{"compound": "OH-terminated wurtzite ZnO(0001) (5.6 bridging OH nm⁻²)", "system": "band of the Zn-O stretch of O bonded to Mo and Zn (2 modes per cell) at the reacting site after the step O-H* + MoO2Cl2 → O-MoO2Cl* + HCl, 1.1 nm² cell", "method": "rev-vdW-DF2", "remark": "not checked against measurements; the slab has an unscreened polarization field; the product may have lower forms", "infrared intensity (per cell, field normal to the surface) [km/mol]": 14}
{"compound": "α-cristobalite SiO₂(101) with a single-silanol density of 4.9 nm⁻²", "system": "band of the Si-O stretch of OH bonded to Si (the lower in wavenumber of 2 such; 3 modes per cell) at the reacting site after the step Ge-O-H* + HfCl4 → Ge-O-HfCl3* + HCl (earlier: GeCl4 binds at O-H and loses Cl as HCl, then H2O replaces the grafted group's Cl with OH, releasing HCl (three times)), 1.6 nm² cell", "method": "r2SCAN+rVV10", "remark": "not checked against measurements; the product may have lower forms", "infrared intensity (per cell, field normal to the surface) [km/mol]": 230}